Computed values

With r²SCAN, we obtain for monoclinic BeCoNb4 in C2, no. 5 a net magnetization of 0.00 Bohr magnetons per atom.

Calculations on rock-salt HfC in Fm-3m with r²SCAN yield a net magnetization of 0.00 Bohr magnetons per atom.

With r²SCAN, we obtain for BaUO2F4 in C2/m a net magnetization of 0.00 Bohr magnetons per atom.

With r2SCAN+rVV10, we obtain for tetragonal ZnBa2Br2Cl4 in I4/mmm, no. 139 a net magnetization of 0.00 Bohr magnetons per atom.

With r²SCAN, we obtain for triclinic SnS (stannous sulfide) in P1, no. 1 a net magnetization of 0.00 Bohr magnetons per atom.

Calculations on orthorhombic ScAcO3 in Pnma, no. 62 with r²SCAN yield a net magnetization of 0.00 Bohr magnetons per atom.

With r2SCAN+rVV10, we obtain for Au2S in Pn-3m a net magnetization of 0.00 Bohr magnetons per atom.

With r²SCAN, we obtain for tetragonal ScTaO4 (scandium orthotantalate) in I-4m2, no. 119 a net magnetization of 0.00 Bohr magnetons per atom.

Calculations on rhombohedral AuBa2Li in R3m, no. 160 with r²SCAN yield a net magnetization of 0.00 Bohr magnetons per atom.

Calculations on Ca3PbS4 in Pmmm with HSE06 yield a net magnetization of 0.00 Bohr magnetons per atom.

Calculations on orthorhombic Nb3HTe2 in Imm2, no. 44 with r2SCAN+rVV10 yield a net magnetization of 0.00 Bohr magnetons per atom.

Calculations on LuAgSe2 in R-3m with r²SCAN yield a net magnetization of 0.00 Bohr magnetons per atom.

Calculations on ThRh2Ge2 in I4/mmm with r²SCAN yield a net magnetization of 0.00 Bohr magnetons per atom.

With r²SCAN, we obtain for orthorhombic Bi2Ba3KH in Imm2, no. 44 a net magnetization of 0.00 Bohr magnetons per atom.

Calculations on hexagonal Pt5La in P6/mmm, no. 191 with r²SCAN yield a net magnetization of 0.00 Bohr magnetons per atom.

Calculations on trigonal NbMgNaO4 in P3, no. 143 with r²SCAN yield a net magnetization of 0.00 Bohr magnetons per atom.

With r2SCAN+D4, we obtain for triclinic Ge3TeF6 in P1, no. 1 a net magnetization of 0.00 Bohr magnetons per atom.

Calculations on orthorhombic ZnBa2S3 in Pnma, no. 62 with r²SCAN yield a net magnetization of 0.00 Bohr magnetons per atom.

Calculations on Pd6SiTe2 in P-62m with GGA-PBE yield a net magnetization of 0.00 Bohr magnetons per atom.

With r²SCAN, we obtain for cubic TcNaSiO6 in F-43m, no. 216 a net magnetization of 0.00 Bohr magnetons per atom.

With GGA-PBE, we obtain for orthorhombic Bi2PtBa2 in Imm2, no. 44 a net magnetization of 0.00 Bohr magnetons per atom.

With GGA-PBEsol, we obtain for tetragonal TlMg3Sr in P4/nmm, no. 129 a net magnetization of 0.00 Bohr magnetons per atom.

With r²SCAN, we obtain for trigonal Ca3N in P-3m1, no. 164 a net magnetization of 0.00 Bohr magnetons per atom.

Calculations on SrBe2N2 in I4/mcm with r²SCAN yield a net magnetization of 0.00 Bohr magnetons per atom.

Calculations on Sr2Cd3O5 in R3m with r²SCAN yield a net magnetization of 0.00 Bohr magnetons per atom.

Calculations on rhombohedral CuPSe3 in R-3, no. 148 with GGA-PBEsol yield a net magnetization of 0.00 Bohr magnetons per atom.

With r²SCAN, we obtain for ZrMoGa in I4/mmm a net magnetization of 0.00 Bohr magnetons per atom.

With r²SCAN, we obtain for MgS in P3m1 a net magnetization of 0.00 Bohr magnetons per atom.

Calculations on trigonal Th2ZnBaN4 in P-3m1, no. 164 with r2SCAN+rVV10 yield a net magnetization of 0.00 Bohr magnetons per atom.

With r2SCAN+rVV10, we obtain for trigonal Cd2CuLuSe4 in P3m1, no. 156 a net magnetization of 0.00 Bohr magnetons per atom.

With r²SCAN, we obtain for tetragonal BiCsO2 in P4mm, no. 99 a net magnetization of 0.00 Bohr magnetons per atom.

With r2SCAN+rVV10, we obtain for triclinic ClOF3 (chlorine oxytrifluoride) in P-1, no. 2 a net magnetization of 0.00 Bohr magnetons per atom.